DFT results

[HSE06 on r²SCAN geometries] a-InGaZnO4 at a low density of 4.75 g/cm³, Zn atom (bonded to 4 O; 3.86 Å from the defect) at interstitial H (charge -1; as H on metal; nearest metals Zn at 1.6 Å, Zn at 1.7 Å, Ga at 3.7 Å, In at 3.8 Å and Zn at 3.9 Å) (remark: such values missed their lab check; a learned potential made the glass; usually not the lowest form at this charge; includes a lasting rearrangement of the glass): ⁶⁷Zn C_Q = -22.2 MHz
[HSE06 ΔSCF on r²SCAN geometries] quartz (SiO2) (P3_221), H–H defect pair (H_i–H_i), charge 0, atom: O with 2 Si at 1.60 to 1.62 Å, 2.2 Å from the defect (remark: such values missed their lab check): ΔBE(O 1s) vs. defect-free bulk = -0.09 eV
[ωB97M-V//PBE0-D3(BJ)] gas-phase reaction ZrCl2(NH2)2 → ZrCl2(NH2) + NH2 (remark: not checked against measurements): BDE at 298 K = 413.5 kJ/mol, Gibbs free energy change of the reaction at 298 K and 1 bar = 368 kJ/mol, Gibbs free energy change of the reaction at 500 K and 1 bar = 337 kJ/mol, Gibbs free energy change of the reaction at 700 K and 1 bar = 308 kJ/mol
[rev-vdW-DF2] the reaction Mo(N(CH3)2)4* → Mo(CH3NCH2)(N(CH3)2)3* + H* on Mo(110) precovered with 14.3 Si per nm², 1.75 nm² cell (remark: this method missed its lab check on clean surfaces' barriers; an adsorbed state may be short-lived; the surface itself rearranges): reverse activation energy relative to the separately adsorbed products = 2.26 eV
[harmonic transition-state theory on RPBE//rev-vdW-DF2] cyclo[CH2CHCHCHCH2CHCHCH](ads) + O(ads) → cyclo[CCHCH2CHCHCHCH2CH](ads) + OH(ads) on Rh(111): log10(k_f/s⁻¹) at 200 °C, per site at unit coverages = -2.9, log10(k_f/s⁻¹) at 300 °C, per site at unit coverages = -0.1, log10(k_f/s⁻¹) at 400 °C, per site at unit coverages = 1.9, base-10 logarithm of the per-site reverse rate constant in s⁻¹ at 300 °C and unit coverages = 2.8
[RPBE//r²SCAN+rVV10] uncovered Si(100)-p(2×2) with buckled surface dimers, reaction MoCl5 → MoCl4* + Cl* (dissociative adsorption), 1.18 nm² supercell (remark: not checked against measurements; its electronic state is in doubt; other bonds change too): E_rxn (product vs. separated reactants) = -2.78 eV
[transition-state theory on optB88-vdW//r²SCAN+rVV10] pristine TiN(100), reaction HfCp(OMe)3 → Hf(C5H5)(OMe)2* + OMe* (HfCp(OMe)3 = (cyclopentadienyl)trimethoxohafnium), supercell area 1.16 nm², p_gas = 10 Pa (remark: r2SCAN+rVV10 missed its lab check on sticking probabilities; crowded by its periodic images; the product can fall back, so it assumes a further step that takes 1 s): log10 of the site-normalised net rate (s⁻¹) at 150 °C, parallel reactions not considered = -6.8, log10 of the site-normalised net rate (s⁻¹) at 250 °C, parallel reactions not considered = -5.3, log10 of the site-normalised net rate (s⁻¹) at 350 °C, parallel reactions not considered = -4.3, log10 of the site-normalised net rate (s⁻¹) at 450 °C, parallel reactions not considered = -3.6
[r²SCAN on r²SCAN+rVV10 geometries] adsorbate-free Ru(0001), Cl atom (bonded to 3 Ru of the surface; one of 3 alike) of reacted MoOCl4 (split into ClMoO (on Ru) and 3 × Cl (on Ru)), at a coverage of 0.99/nm² (remark: other products may be lower): ground-state Bader charge of Cl = -0.45 e, Bader charge on Cl in the core-hole state, including the charge of the hole = -0.01 e, increase in the adsorbate's Bader electron population with the core hole (an overestimate of the charge transfer) = 0.65, peak-to-peak variation of the initial-state chlorine 2p3/2 shift among like atoms = 0.22 eV